Calculations on SrLu2HfO6 (strontium lutetium hafnium oxide) [R-3, no. 148] with MS2 yield a hole mass (harmonic mean over directions) of 3.244 m_e.
With rVV10, we obtain for C2H9N4O4P [Cc] (remark: doubtful) a hole mass (harmonic mean over directions) of 5.184 m_e.
With BLYP+D3(BJ), we obtain for Ga4Al3P3As4 [Imm2, no. 44] a hole mass (harmonic mean over directions) of 0.233 m_e.
With MVS, we obtain for CO2 [P4_2/mnm, no. 136] (under 2 GPa) (remark: doubtful) a hole mass (harmonic mean over directions) of 2.629 m_e.
With mBEEF, we obtain for C16H6Cl2N4 [P2_1/c, no. 14] (remark: doubtful) a hole mass (harmonic mean over directions) of 3.541 m_e.
With DFT (PBEsol), we obtain for MnCl2 [P4/nbm] (remark: doubtful) a hole mass (harmonic mean over directions) of 3.281 m_e.
With HSE06 hybrid DFT, we obtain for Föppl-structure LiO (uniaxial strain ∥ [1-100]: +0.75%) (remark: doubtful) a hole mass (harmonic mean over directions) of 2.630 m_e.
With r2SCAN+D3(BJ), we obtain for C6H7FO3 [P1] (at 4 GPa) a hole mass (harmonic mean over directions) of 4.803 m_e.